Calculations on cubic SnSi₃C₄ (P4̄3m, cubic) with DFT-PBEsol yield an average high-frequency dielectric constant of 8.021, a n∞ (orientational average) of 2.832 and a double refraction (ne − no) of 0.000.
Calculations on trigonal HfGeTi₂O₈ (P3, trigonal) with DFT-PBEsol yield an average high-frequency dielectric constant of 2.733, a n∞ (orientational average) of 1.653 and a double refraction (ne − no) of -0.020.
Calculations on monoclinic SnZnO₃ (C2/m, monoclinic) with DFT-PBEsol yield an average high-frequency dielectric constant of 4.338 and a n∞ (orientational average) of 2.083.
With DFT-PBE, we obtain for orthorhombic Li₈SiGeO₈ (Amm2, orthorhombic) an average high-frequency dielectric constant of 2.850 and a n∞ (orientational average) of 1.688.
Calculations on orthorhombic AlBN₂ (Pmc2₁, orthorhombic) with DFT-r2SCAN yield an average high-frequency dielectric constant of 4.503 and a n∞ (orientational average) of 2.122.
With PBE+D3(BJ), we obtain for tetragonal PbSnMg₂O₄ (I4mm, tetragonal) an average high-frequency dielectric constant of 5.169 and a n∞ (orientational average) of 2.274.
With DFT-r2SCAN, we obtain for monoclinic AlScN₂ (Cm, monoclinic) an average high-frequency dielectric constant of 5.438 and a n∞ (orientational average) of 2.332.
With r²SCAN+D3(BJ)-ATM, we obtain for trigonal GaAlI₆O₁₈ (P3, trigonal) an average high-frequency dielectric constant of 3.873, a n∞ (orientational average) of 1.968 and a double refraction (ne − no) of -0.098.